| Formula | System | Theory | Remark | Result |
|---|---|---|---|---|
| adsorbate-free Si(001)-(2x1) | band of the antisymmetric deformation of SiH3 bonded to Si (mixed with the scissor of SiH2 bonded to C and Si; 2 modes per cell) at the reacting site after the step Si2H6(g) → Si2H5* + H* (at the two atoms of one dimer (bare Si and bare C)), cell area 2.4 nm² | r2SCAN+rVV10 | the product may have lower forms | harmonic band position averaged over modes with intensities as weights 922 cm-1; harmonic frequency ω of the deuterated analog (D for H) 660 cm-1 |
| α-cristobalite SiO2(101) surface with 4.9 NH2/nm² | gain peak (mostly the symmetric N-H stretch of hydrogen-bonded NH2 bonded to Si) in the infrared difference spectrum (after less before, reacting groups only, field normal to the surface, 20 cm-1 line width) of the step N-H* + Hf(NEtMe)4 → N-Hf(NEtMe)3* + HNEtMe, cell area 1.6 nm² | r2SCAN+rVV10 | such values missed their lab check in r2SCAN+rVV10; one of several forms of this termination; the product may have lower forms | harmonic frequency 3412 cm-1 |